Computed values

According to GGA-PBEsol, PdNb2O6 (C2/m) has a formation enthalpy of -2.08 eV per atom.